Simulation summary

Al1 As1 B2 P2 [I-4m2], (001)-plane biaxial strain: -1%
functional: DFT-r2SCAN
lattice strain Δd/d0 of the (001) planes: 0.545 %

Ga2 Mn1 Se4 [I-4], (001)-plane biaxial strain: -1.2%
functional: DFT-HSE06
lattice strain Δd/d0 of the (001) planes: 1.276 %